Computed values

| Compound | System | Theory | Share of the assigned vibration in the band [%] |
|---|---|---|---|
| α-cristobalite SiO2(101) slab bearing 4.9 single silanols (≡Si-OH) per square nanometer of surface | band of the bend of OH bonded to Si (mixed with the Si-O stretch of OH bonded to Si; motion of the slab's own bonds; the lower in wavenumber of 2 such; one mode per cell) at the reacting site before the step O-SiMe3* + MoO2Cl2 → O-MoO2Cl* + SiMe3Cl (earlier: SiMe3(NMe2) binds at O-H and loses NMe2 as HNMe2), computational cell 1.6 nm² in area | r2SCAN+rVV10 | 39 |